When a parallel-plate capacitor of wurtzite-type Al0.67Sc0.33N(0001) with both Mo(110) plates grounded (8 cation planes thick, ordered alloy with zigzag chains of the rarer cation, bcc Mo strained to fit the film, abrupt single-domain model, with Pt in place of the metal of the electrode's first plane at its top interface, polarized toward the top interface) is calculated with RPBE on r2SCAN+rVV10 geometries (remark: the same calculation in HSE06 missed its lab check; an electrode reconstructed), the n-type Schottky barrier with polarisation pointing away from the interface is 0.90 eV, the EC − EF at the interface that the polarisation points towards is 1.44 eV, the φBp at the interface where P points from the electrode into the film is 2.12 eV and the p-type SBH (polarization into the interface) is 1.58 eV.
When a ferroelectric Pca2_1 ZrO2(001) film sandwiched between W(110) electrodes under short-circuit conditions (8 cation planes thick, bcc W strained to fit the film, abrupt single-domain model, polarization counted from cubic fluorite, with 1 O removed for each outermost cation at its top interface, polarized toward the top interface) is calculated with PBEsol with a finer k-mesh on r2SCAN+rVV10 geometries (remark: the same calculation in HSE06 missed its lab check), the n-type Schottky barrier with polarisation pointing away from the interface is 1.16 eV, the EC − EF at the interface that the polarisation points towards is 0.41 eV, the φBp at the interface where P points from the electrode into the film is 2.69 eV and the p-type SBH (polarization into the interface) is 3.45 eV.